First-principles data

Task: estimate the AM05 result for NiPt2Fe (space group P4/mmm).
Answer: density of states within about 0.4 eV of the Fermi level 1.004 states/eV per atom, spin polarisation near the Fermi level -52.86 % and largest spin moment on one atom 3.147 μB

Task: estimate the rev-vdW-DF2 result for BaCu2TiO3Se (space group P1, No. 1) (remark: doubtful).
Answer: mean electron mass 1.89 electron masses

Task: estimate the hybrid DFT (HSE06) result for Si5C3Ge2 (space group I-4m2) (+1.6% biaxial strain in the (001) plane) (remark: doubtful).
Answer: energy relative to the unstrained cell 4.029 meV/atom

Task: estimate the DFT (LDA) result for Ta2C (space group Fd-3m, No. 227) (remark: doubtful: it includes the strain energy of another functional's geometry).
Answer: energy of formation -0.5 eV per atom
In experiments on Ta2C (α, hexagonal, P-3m1), the formation enthalpy is -197.6 kJ/mol, or -0.6827 eV/atom (298 K).

Q: What does DFT (r2SCAN) give for layered LiNbO2 ((11-20) plane strained biaxially by +0.8%)?
A: The strain normal to the (11-20) plane is -0.294 %.

Task: estimate the DFT (r2SCAN) result for ZrTaMo2 (space group Fm-3m, No. 225).
Answer: bulk modulus 196 GPa

Task: estimate the optPBE-vdW result for BaMgGa2Al (space group I-4m2, No. 119).
Answer: volume 24 Å³ per atom

Task: estimate the DFT (r2SCAN) result for ZnAu (space group R-3m) (2 + 2 superlattice).
Answer: density of states within about 0.4 eV of the Fermi level 0.282 states/eV per atom, Drude plasma energy (mean over directions) 8.130 eV, Drude plasma energy (in the basal plane) 8.580 eV, Drude plasma energy (along c) 7.145 eV, resistivity times mean free path, ρλ (mean over directions) 9.280 10⁻¹⁶ Ω m² and resistivity times mean free path, ρλ (in the basal plane) 8.077 10⁻¹⁶ Ω m²